DFT results

## bare TiO<sub>2</sub> anatase (101), reaction ZrCl4 → ZrCl3* + Cl* (dissociative adsorption), 1.16 nm² supercell
r2SCAN+rVV10 results
remark: charges from the smooth valence density
q<sub>Bader</sub>(reacting Ti) at the TS: 2.32 e
q<sub>Bader</sub>(reacting O) at the TS: -1.23 e
q<sub>Bader</sub>(reacting Zr) at the TS: 2.45 e
q<sub>Bader</sub>(reacting Cl) at the TS: -0.60 e